With r2SCAN, we obtain for ScZrCoRh in F-43m, no. 216 an average Bader volume of Sc of 10.3 Å3, an average Bader volume of Zr of 14.1 Å3, an average Bader volume of Co of 18.3 Å3 and an average Bader volume of Rh of 24.3 Å3.
Calculations on KNa3Ag2Sb2 in Pm with r²SCAN+rVV10 shifted to the HSE06 gap yield a calculated absorption onset relative to the band gap of 0.43 eV, a direct optical absorption onset E_onset at 10 μm⁻¹ of 1.80 eV, an α_dir(589 nm) of 26 per μm and an ideal PCE at 0.5 μm absorber thickness (direct transitions only) of 20.9 %.
With r²SCAN+rVV10, we obtain for CsCuScBr6 in P1 a V/N of 31.1 Å^3/atom.
With r2SCAN, we obtain for Zr6Bi2P in P-62m a reflection dip wavelength λ_dip of 440 nm and a reflectivity at the dip of 39 %.